DFT results

Calculations on Pd2Cu3Au (space group P4/mmm) with r2SCAN meta-GGA yield a V/N of 13.6 Å^3/atom. Calculations on Sn₂Ni₃CuS₈ (space group Imm2) with r2SCAN meta-GGA yield a V/N of 18.2 Å^3/atom.